Compound	Symmetry	System	Functional	Remark	Result
Be2Sn2P3As	C2	Pb substituting for Sn, 1 in 12	N12	-	substitutional energy 1.0 eV
rhombohedral MoNbTi2C4	No. 166	-	PET-OMAD-S (machine-learned potential)	-	lowest optical phonon frequency at Γ (imaginary shown as negative) 113.3 cm⁻¹
monoclinic Cu2SiTe3	No. 8	-	DFT-r2SCAN	-	density of states within about 0.4 eV of the Fermi energy 0.155 states/eV per atom; Hill shear modulus 27.53 GPa; E_Hill 71.39 GPa; Poisson's ratio (Hill) 0.296; longitudinal wave speed c_L in a polycrystal 4.079 km s⁻¹; transverse wave speed c_T in a polycrystalline solid 2.194 km s⁻¹
LiScI4	C2/m	S substituting for I (next to 1 Li and 2 Sc), 1 in 24	PET-OMat-S+D3(BJ) (machine-learned potential)	-	substitutional energy 0.8 eV
orthorhombic HfCa2O4(1 0 0) surface	No. 55	8.5 Å thick film	GW (G0W0@r2SCAN)	-	computed smallest valence-to-conduction band gap at the same k-point 4.016 eV
Ag4Cd2Sn2Te7Se	P1	close pair	DFT-r2SCAN	-	computed electronic gap between occupied and empty levels 0.142 eV
orthorhombic Y2MgBaO5(1 0 0) surface	No. 71	5.6 Å thick film	DFT-HSE06	-	electron affinity (EA) 1.5 eV
monoclinic InAuPd4(0 1 0) surface	No. 12	7.8 Å thick film	DFT-PBEsol	-	γ_surf 1.7 J m-2
triclinic ordered Pb2SnSe1.5Te1.5	No. 1	neutral V_Se center (site 1 of 3), periodic cell with 24 atoms	DFT-HSE06	-	computed largest energy gap near the Fermi level 0.247 eV; computed electronic gap between occupied and empty levels 0.247 eV
WMoS2Se2	P3m1	Sb substituting for Se (next to 3 Mo), 1 in 8	r2SCAN+D3(BJ)	-	substitutional energy 2.1 eV
Sc5SiTe5	P-1	-	DFT-r2SCAN	-	unit-cell parameter a 5.803 angstrom; lattice parameter b 7.107 angstrom; unit cell dimension c 8.180 angstrom
triclinic ordered MoS0.25Se0.75Te	No. 1	-	DFT-HSE06	-	computed largest energy gap near the Fermi level 0.901 eV; computed electronic gap between occupied and empty levels 0.901 eV
tetragonal RhIr2	No. 123	neutral V_Rh center, periodic cell with 54 atoms	DFT-r2SCAN	-	avg. 1NN radial relaxation around the defect (+ outward, − inward) -0.041 angstrom; maximum host-atom displacement 0.050 angstrom
rhombohedral ReBaF6(11-20) surface	No. 166	11.2 Å thick film	DFT-PBEsol	-	valence band maximum below the vacuum level 5.4 eV
monoclinic YSbS3(0 1 0) surface	No. 11	12.2 Å thick film	DFT (LDA)	doubtful: it includes the strain energy of another functional's geometry	γ_surf 0.7 J m-2
monoclinic ordered In0.2Ga0.8P0.4Sb0.6	No. 8	As_Sb center (next to 2 Ga and 2 In), 1/9 substitution	SevenNet-l3i5 (machine-learned potential)	-	substitutional energy -0.5 eV
monoclinic GaAgP2Se6	No. 5	-	DFT-r2SCAN	doubtful: it includes the strain energy of another functional's geometry	formation energy -0.3 eV per atom
orthorhombic AlCuPt2	No. 47	-	DFT-r2SCAN	-	unit-cell parameter a 2.835 angstrom; lattice parameter b 3.440 angstrom; unit cell dimension c 5.639 angstrom
ZnIrMnTi	-	(110)-oriented film, thickness ≈ 8 Å, Zr substituted for the outermost Ti	DFT-r2SCAN	-	work function Φ 4.3 eV
rhombohedral CaRbCl3	No. 161	neutral Ca_Rb center, periodic cell with 40 atoms	DFT-r2SCAN	-	total spin moment per cell 1 μ_B; highest spin magnetic moment among all atomic sites 0.180 μ_B
triclinic GaV8C4	No. 2	neutral Vac_C center (site 2 of 2), 26-site supercell, all Δμ = 0 relative to the elemental phases	DFT-r2SCAN	-	energy of formation 2.6 eV
tetragonal Ni9Ti2Sb	No. 123	Pb_Sb center, 1/4 substitution	SOGGA	-	density of states within about 0.4 eV of the Fermi energy 0.448 states/eV per atom
tetragonal Zn4Cu4Hf	No. 139	Ga_Zn center, 1/12 substitution	SevenNet-l3i5 (machine-learned potential)	-	substitutional energy -0.1 eV
rhombohedral In2YRbI6	No. 146	-	DFT-PBEsol	-	elastic constant C33 11.46 GPa; elastic constant C44 4.43 GPa; Poisson's ratio (Hill) 0.417; longitudinal wave speed c_L in a polycrystal 1.837 km s⁻¹; transverse wave speed c_T in a polycrystalline solid 0.694 km s⁻¹; Debye temperature derived from elastic moduli 65.71 K